DFT results

r²SCAN gives the Ta interstitial in zinc blende SiGe (F-43m) (ordered alloy, lowest-energy configuration along the migration path) (remark: not checked against measurements) a lowest principal value of the elastic dipole (positive if it expands the crystal) (charge 0) of 4.5 eV, a middle principal value of the elastic dipole (positive if it expands the crystal) (charge 0) of 4.5 eV and a highest principal value of the elastic dipole (positive if it expands the crystal) (charge 0) of 6.3 eV.